{"compound": "bare MgO(100)", "system": "surface Mg atom (bonded to 5 O, and to Cl of the adsorbate; 0.1 Å above the adsorbate-free surface's top heavy atom; one of 3 alike) beside intact adsorbed Si2Cl6, coverage 0.71 per nm²", "method": "HSE06 ΔSCF on r2SCAN+rVV10 geometries", "remark": "its lab check passed, but had no case like this; its calibration, in a metal, may not carry over; a bond of the surface opens", "core-level Mg 2p3/2 binding energy (from the vacuum level of the adsorbate-free surface, calibrated to one measured line) [eV]": 53.95}